Calculated properties

## bare tungsten(110) versus amorphous SiO2, OH coverage 4.1 nm⁻², initial uptake of tetraisopropoxohafnium after the inhibitor aniline (100 Pa; a layer with a one-molecule gap in each cell wherever it stays), precursor pressure of 10 Pa
transition-state theory on r²SCAN+rVV10 (no better than guessing on published processes) results
remark: this method missed its lab check on sticking probabilities; first steps on ideal surfaces, not a film's selectivity; one patch of a glass that a learned potential made; the slab has a lower form; this approach missed its lab check on selectivity; uptake on W(110) may be too high
orders of magnitude by which uptake on W(110) is faster than on SiO2 at 150 °C: 0.0
orders of magnitude by which uptake on W(110) is faster than on SiO2 at 250 °C: 0.0
orders of magnitude by which uptake on W(110) is faster than on SiO2 at 350 °C: 0.0